Within HSE, Si hopping along Si³⁺-O-Si⁴⁺ in amorphous SiO2 with an oxygen vacancy (across 4: Si-O-Si 119°) is found to have a site energy difference (final site minus initial site) of 0.110 eV.